Simulation summary

Compound  Case  Method  Remark  Migration barrier in the easiest direction minus the bulk's, plus the segregation energy [eV]
diffusion of the Si vacancy along the coincidence interface of tetragonal WSi2(110) with Ti-terminated TiN(111)  matched at 4:9 surface cells, rotated by 0.2°, TiN strained by 1.2% and 0.4%  r2SCAN meta-GGA  this method missed its lab check; an idealized interface  0.44